DFT-r2SCAN run on NaMgBO3 [P-1, #2] finished: formation energy = -2.59 eV per atom
rev-vdW-DF2 run on Cd2Sn2SeTe3 [R3m, #160] finished: formation energy = -0.39 eV per atom
DFT-HSE06 run on Be4Te3O [P-43m, #215] (remark: doubtful: it includes the strain energy of another functional's geometry) finished: formation energy = -0.66 eV per atom
vdW-DF-cx run on Ca2Pb3Bi2O2 [P-4m2, #115] finished: formation energy = -1.02 eV per atom